DFT results

DFT-r2SCAN predicts that the (100) surface of CdZn2S3 [Imm2] (3.9 Å film) has an ionization potential of 6.28 eV.